DFT results

LaGaSe2 in R-3m
functional: HSE
calculated band-gap energy: 1.39 eV

rhombohedral aluminum carbide
functional: HSE
calculated band-gap energy: 2.15 eV
measured: band gap 3.0 eV (approximate value)